gaseous GaH3(PMe3), name: trihydrido(trimethylphosphine)gallium by ωB97M-V//ωB97X-D3(BJ) → P 3p AO contribution to the ionized MO (vertical ionization) 43 %, H 1s AO contribution to the ionized MO (vertical ionization) 21 %, Ga 4p AO contribution to the ionized MO (vertical ionization) 14 %, C 2p AO contribution to the ionized MO (vertical ionization) 10 %, P 3s AO contribution to the ionized MO (vertical ionization) 6 %, hole-orbital RMS radius (vertical ionisation) 2.0 Å
gaseous HfCl4(PMe3), name: tetrachloro(trimethylphosphine)hafnium by ωB97M-V//ωB97X-D3(BJ) → P 3p AO contribution to the ionized MO (vertical ionization) 40 %, Cl 3p AO contribution to the ionized MO (vertical ionization) 32 %, C 2p AO contribution to the ionized MO (vertical ionization) 8 %, P 3s AO contribution to the ionized MO (vertical ionization) 6 %, H 1s AO contribution to the ionized MO (vertical ionization) 6 %, Hf 5d AO contribution to the ionized MO (vertical ionization) 4 %
gaseous P(SH), name: (sulfanyl)phosphorus by ωB97M-V//ωB97X-D3(BJ) (remark: a ground state's spin is unsure) → P 3p AO contribution to the ionized MO (vertical ionization) 67 %, S 3p AO contribution to the ionized MO (vertical ionization) 32 %, hole-orbital RMS radius (vertical ionisation) 1.7 Å
gaseous P(OMe)2, name: dimethoxophosphorus by ωB97M-V//ωB97X-D3(BJ) → P 3p AO contribution to the ionized MO (vertical ionization) 79 %, O 2p AO contribution to the ionized MO (vertical ionization) 14 %, hole-orbital RMS radius (vertical ionisation) 1.6 Å
gaseous WF6(PMe3), name: hexafluoro(trimethylphosphine)tungsten by ωB97M-V//ωB97X-D3(BJ) → P 3p AO contribution to the ionized MO (vertical ionization) 39 %, F 2p AO contribution to the ionized MO (vertical ionization) 22 %, W 5d AO contribution to the ionized MO (vertical ionization) 12 %, C 2p AO contribution to the ionized MO (vertical ionization) 10 %, H 1s AO contribution to the ionized MO (vertical ionization) 7 %, P 3s AO contribution to the ionized MO (vertical ionization) 5 %